Simulation summary

Q: What does TASK give for a Si vacancy with added 3 H near the interface of nitrided SiO2 on 4H-SiC(11-20) (d = 2.2 Å into 4H-SiC from interface 1) (remark: one site in one model; one charge is only metastable; the same calculation in HSE06 missed its lab check)?
A: The ε(+1/0) − E<sub>VBM</sub>, 4H-SiC is -0.11 eV.